Simulation summary

Formula	System	Theory	Remark	Result
NH2/NH-terminated amorphous Si3N4 (4.3 NH2/nm², 4.3 NH/nm²)	reaction [C4H7O2]* + Ru(tmm)(CO)3 → [C4H7O2]Ru(tmm)(CO)2* + CO (Ru(tmm)(CO)3 = tricarbonyl(trimethylenemethane)ruthenium) at a full inhibitor layer of butanoic acid (bound by nPrCOOH + NH2* → C4H7O2* + NH3; 4.3 per nm²), slab cell with a surface area of 1.16 nm²	optB88-vdW//r2SCAN+rVV10	not checked against measurements; its edge-sharing tetrahedra may be unusually reactive; one patch of a glass that a learned potential made; the slab has a lower form	apparent activation energy relative to the separated reactants 1.50 eV; activation energy E_a referenced to the adsorbed state 2.27 eV; ΔE_rxn (separated reactants → adsorbed products) 1.47 eV; reaction energy between isolated reactants and isolated products 1.33 eV
bare W(110) surface	reaction SiH(NMe2)3 → Si(NMe2)3* + H* (SiH(NMe2)3 = tris(dimethylamino)silane) at a full inhibitor layer of (dimethylamino)trimethylsilane (bound by SiMe3(NMe2) → SiC5H14N* + ½ H2; 2.0 per nm²), less one molecule per cell,, slab cell with a surface area of 1.48 nm²	r2SCAN+rVV10	not checked against measurements; from a constrained structure, not a true saddle	apparent activation energy relative to the separated reactants -2.74 eV